Calculated properties

formula	symmetry	case	theory	remark	result	lab value
C substituting for O in a stack of monoclinic HfO$_{2}$(010) sandwiched between W(110) electrodes with 5.6 extra O atoms/nm²	-	at interface 1, 1.5 Å away from the last atomic plane of the electrode, bonded to 2×Hf and 2×W, 9.4×10¹³ cm⁻²	HSE06	one site in one model	Bader electrons gained by the electrode from the defect -0.44; QTAIM atomic charge of C -1.66 e	-
short-circuited capacitor of tetragonal P4mm BaTiO$_{3}$(001) with Co-terminated CoAl(001) electrodes	-	16 cation planes thick, ending in TiO2 below and BaO above, CsCl-type CoAl strained to fit the film, abrupt single-domain model, polarized toward the top interface, planes counted from the interface that the polarization points away from	r2SCAN+rVV10	not checked against measurements	out-of-plane polar off-centering of cations relative to anions in cation plane 1 0.08 angstrom; out-of-plane polar off-centering of cations relative to anions in cation plane 2 0.07 angstrom; out-of-plane polar off-centering of cations relative to anions in cation plane 3 0.10 angstrom; out-of-plane polar off-centering of cations relative to anions in cation plane 4 0.08 angstrom; out-of-plane polar off-centering of cations relative to anions in cation plane 5 0.10 angstrom; out-of-plane polar off-centering of cations relative to anions in cation plane 6 0.08 angstrom	-
LaF3(0001)	-	reaction La* + 3 F* + 2 Zn(C2H5)2(g) → La vacancy + LaF(C2H5)2(g) + 2 ZnF(C2H5)(g) at a top La atom (originally bonded to 9 F), 1.33 nm² cell	r2SCAN+rVV10	this method missed its lab check on which materials etch	ΔE$_{overall}$ per atom removed 9.24 eV	-
a-In–Ga–Zn–O with cation ratio In:Ga:Zn = 5:1:3	-	8 Ga atoms, non-defective cell, melt-quench realization 3	LAK on r2SCAN geometries	such values missed their lab check; a learned potential made the glass	average magnitude of the ⁷¹Ga quadrupole coupling constant C_Q over all Ga atoms 14.4 MHz; magnitude of the ⁷¹Ga quadrupole coupling constant C_Q averaged over the 4 atoms with 4 O nearest neighbors 12.1 MHz; magnitude of the ⁷¹Ga quadrupole coupling constant C_Q averaged over the 4 atoms with 5 O nearest neighbors 16.6 MHz	-
cubic zinc-blende Al$_{0.75}$Sc$_{0.25}$N with Hf substituted on 6.25% of the cation sites and 2.08% of the cation sites left vacant for charge compensation	-	fully relaxed, single Al$_{32}$Sc$_{12}$Hf$_{3}$N$_{48}$ SQS	HSE06 on r2SCAN+rVV10 geometries	this method missed its lab check	calculated band gap E$_{g}$ (counting any defect levels) 2.75 eV	-
W(110) (clean surface)	-	reaction [C2H3O2]* + Hf(NMe2)4 → NMe2* + [C2H3O2]Hf(NMe2)3* (Hf(NMe2)4 = tetrakis(dimethylamido)hafnium) at a full inhibitor layer of acetic acid (bound by AcOH → C2H3O2* + ½ H2; 7.4 per nm²), 10 Pa gas pressure, 1.48 nm² cell	transition-state theory on optB88-vdW//r2SCAN+rVV10	not checked against measurements; from a constrained structure, not a true saddle; with estimated vibrations	log10 of the surface reaction rate constant relative to the adsorbed state, k in s⁻¹, T = 250 °C -63.4	-
CH3I adsorbed on Al-terminated Al3Ta(110)	-	-	detailed balance with unit sticking on optB88-vdW//rev-vdW-DF2	the same calculation in rev-vdW-DF2 missed its lab check on binding energies	log10 k$_{des}$(200 °C) in s⁻¹ 10.1; log10 k$_{des}$(300 °C) in s⁻¹ 10.8; log10 k$_{des}$(400 °C) in s⁻¹ 11.3	-
monoclinic InGaZnO$_{4}$	P2/m, no. 10	Re$_{Ga}$ center, Ga and Zn ordered in rows, charge +3, spin 1/2, about Cs symmetry, nucleus: In with 6 O at 2.14 to 2.38 Å, 3.74 Å from the atom with the most spin	DD-PBE0 on HSE06 geometries	the isotropic part lacks core polarization	isotropic part of the ¹¹⁵In hyperfine interaction 19.7 MHz; axial hyperfine parameter b for indium-115 (with A∥ = a + 2b) 4.03 MHz	-
CH$_{2}$* → CH* + H* on Al/Co-terminated CoAl(110)	-	-	r2SCAN+rVV10//rev-vdW-DF2	not checked against measurements; the slab's lower magnetic state isn't used	ΔE of reaction with adsorbates at infinite separation -0.65 eV	-
reaction Ti(N(CH3)2)2Cl* + AlH(CH3)2Cl* → Ti(N(CH3)2)2(CH3)Cl* + AlH(CH3)Cl* on Al-terminated Al3Ti(110)	-	-	harmonic transition-state theory on RPBE//rev-vdW-DF2	-	log10 of the site-normalized forward rate constant in s⁻¹ at unit coverages, 200 °C -1.2; log10 of the site-normalized forward rate constant in s⁻¹ at unit coverages, 300 °C 0.9; log10 of the site-normalized forward rate constant in s⁻¹ at unit coverages, 400 °C 2.5; log10 of the site-normalized backward rate constant in s⁻¹ at unit coverages, 300 °C 4.6	-
GaMe3 adsorbed on TiN(111), with a full layer of O in the places of the next N	-	non-dissociative adsorption, θ = 1.08 nm⁻²	r2SCAN+rVV10	not checked against measurements; an idealized termination; at best metastable, as a reacted form is lower in r2SCAN+rVV10	electronic adsorption energy ΔE$_{ads}$, exothermic negative -0.58 eV	-
dehydrated amorphous SiO$_{2}$ with strained, exposed Si sites and 1.4 free OH/nm²	-	C atom (bonded to H and 2 C; one of 4 alike) of intact adsorbed benzotriazole, coverage 0.69 × 10¹⁴ cm⁻²	r2SCAN ΔSCF on r2SCAN+rVV10 geometries	its lab check passed, but had no case like this; one small patch, and a learned potential made the glass; the surface is metastable, as it has a lower form	C 1s binding energy (referenced to the vacuum level of the adsorbate-free surface, calibrated to one measured line) 291.37 eV	-
wurtzite ZnO with Mg on 16.7% of the cation sites	-	(0001) film at +3% biaxial strain, one quasi-random Zn40Mg8O48 cell, uniform polarization reversal through the layered hexagonal structure	r2SCAN+rVV10	-	volume per cation site at the transition state 21.86 Å3; ratio of lattice constants c/a at the transition state 1.369; calculated band gap E$_{g}$ (at the transition state) 1.93 eV	-
the gas-phase reaction AlH(CH3)Cl → AlH(CH3) + Cl	-	-	ωB97M(2)//PBE0-D3(BJ)	not checked against measurements	molar enthalpy of reaction at 298 K 508.8 kJ mol⁻¹	-
reactant complex of the gas-phase reaction CoCp(CO) + Si(NH2)4 → CoH(NHSi(NH2)3)Cp(CO)	-	triplet; second reactant: a molecular model of an amino group; surface modeled: silicon nitride	ωB97X-D3(BJ)	-	scissile H–N bond distance 1.01 angstrom; H–N Mayer BO (bond cleaved in the reaction) 0.92; r_Co–H (bond formed during the reaction) 2.60 angstrom; MBO(Co–H) for the bond formed during the reaction 0.03; r_Co–N (bond formed during the reaction) 2.18 angstrom; MBO(Co–N) for the bond formed during the reaction 0.34	-
the reaction Ru(C6H6)(chd)(g) + 2 SiHCl3(g) → RuSi(s) + 2 C6H6(g) + SiCl4(g) + H2(g) + 2 HCl(g)	-	chd: 1,3-cyclohexadiene	CCSD(T) with measured sublimation enthalpies and rev-vdW-DF2's formation energy of the solid	-	ΔH_298K for the reaction -0.66 eV	-
an adlayer of cod on Cu(111)	-	0.9 nm² cell, cod: 1,5-cyclooctadiene	rev-vdW-DF2	-	surface work function at 1.1 adsorbates/nm² 4.12 eV; mean net charge per adsorbate from Bader analysis, coverage 1.1 per nm² 0.01 e; surface work function at 2.2 adsorbates/nm² 4.02 eV; mean net charge per adsorbate from Bader analysis, coverage 2.2 per nm² -0.01 e	-
amorphous ternary oxide containing indium and gallium in a mole ratio of 1 to 2	-	O atom (bonded to 2 In and 1 Ga; 3.74 Å from the defect) at an O vacancy holding one H (charge -1; as H on metal; the missing O was bonded to 2 In and 1 Ga; nearest metals Ga at 1.5 Å, In at 2.0 Å, In at 2.4 Å, Ga at 3.0 Å and Ga at 3.4 Å)	HSE06 on r2SCAN geometries	such values missed their lab check; a learned potential made the glass; metals trap two of the electrons, and in HSE06 such forms are almost never as stable as charge +1	¹⁷O QCC (C_Q) 4.09 MHz	-
Ni2Si	Pnma	(101) surface, outer planes as cut: Ni/Si/Ni/Ni at depths of 0.0/0.3/0.5/0.6 Å, axes: 5.0 × 3.7 × 7.0 Å	r2SCAN+rVV10//rev-vdW-DF2	not checked against measurements	WF 4.96 eV	Ni2Si (Pnma): work function = 4.94 eV
gaseous HfCp2(NEtMe)2	-	-	PBE0-D3(BJ)	-	smallest Hf-C interatomic distance, central atom to ligand 2.521 angstrom; largest Hf-C separation between central Hf and a ligand C 2.572 angstrom; Hf-N bond length (central atom to ligand) 2.077 angstrom; q(Hf) of the central atom, IAO 1.29 e; Bader charge of the central Hf atom 2.31 e	-
NH3 adsorbed on bare GaSb(110)	-	coverage 0.63 per nm², intact	HSE06-D3//r2SCAN+rVV10	the same calculation in r2SCAN+rVV10 missed its lab check	electronic adsorption energy ΔE$_{ads}$, exothermic negative -1.24 eV	-
NEt3 adsorbed on Si(100)-(2×1), with one Cl on each dimer atom	-	coverage 0.85 per nm², intact	r2SCAN+rVV10	-	net Bader charge of the adsorbate 0.03 e; ΔE$_{vac}$ on adsorption -0.25 eV	-
dissociation of adsorbed N$_{2}$H$_{4}$ into 2 adsorbed NH$_{2}$ on Mo(110) at a Cp precoverage of 2.3 nm⁻²	-	in-plane cell area 1.75 nm²	optB88-vdW//rev-vdW-DF2	not checked against measurements	ΔE of reaction with adsorbates at infinite separation -2.91 eV	-
gas-phase dissociative electron attachment e⁻ + Nb(O)Me → NbO + CH3⁻	-	-	r2SCAN-D4//ωB97X-D3(BJ)	not checked against measurements	thermochemical threshold at 0 K 2.58 eV	-